ZrRhGa intermetallic [#189] was studied in r²SCAN, where its occupied Rh d-band center equals -2.97 eV.